RPBE//rev-vdW-DF2 run on Ru(CO) on O/Ru(0001) at an O precoverage of 11.8 atoms/nm², A = 1.02 nm² (remark: the same calculation in rev-vdW-DF2 missed its lab check on clean surfaces) finished: formation energy (against Ru(s), CH4(g), H2O(g) and H2(g)) = 3.08 eV, change in adsorption energy from the clean surface (positive if weaker) = 0.56 eV
RPBE//rev-vdW-DF2 run on HCOO_ad on the molybdenum (110) facet already bearing Cp ligands at a surface density of 2.3 nm⁻², A = 1.75 nm² (remark: the same calculation in rev-vdW-DF2 missed its lab check on clean surfaces) finished: formation energy (against H2O(g), CH4(g) and H2(g)) = 1.16 eV